First-principles data

## Lu2MnFeO6 [P21/c]
r²SCAN results
computed bandgap energy: 0.38 eV

## GdBrCl [P63mc, hexagonal]
HSE06 results
computed bandgap energy: 1.14 eV

## TiB2C2 [Pnnm, orthorhombic]
r²SCAN results
computed bandgap energy: 0.00 eV

## Mg3HfO5 [C2/m]
r²SCAN results
computed bandgap energy: 5.44 eV

## IrSF [Pbcn, orthorhombic]
r²SCAN+rVV10 results
remark: without spin-orbit coupling
computed bandgap energy: 0.00 eV

## Zr3N4 [R-3m]
r²SCAN results
computed bandgap energy: 1.38 eV
experiment: Zr3N4 (phase not stated): band gap = 2.2 eV (approximate value)

## CoGe7 (cobalt germanide) [P4/mmm, tetragonal]
r²SCAN results
computed bandgap energy: 0.00 eV

## FeSi-type RhSi
r²SCAN results
computed bandgap energy: 0.00 eV

## NiCoMnMo4B7N7S8Cl6 [P3]
HSE06 results
computed bandgap energy: 1.51 eV

## BiMo2O7 (bismuth molybdenum oxide) [P21/m, monoclinic]
r²SCAN+U+rVV10 results
computed bandgap energy: 0.00 eV

## Hf2CuSi3 [P21/m]
r²SCAN results
computed bandgap energy: 0.00 eV

## intermetallic Cs4InSn2Bi [C2/c, monoclinic]
r²SCAN results
computed bandgap energy: 0.73 eV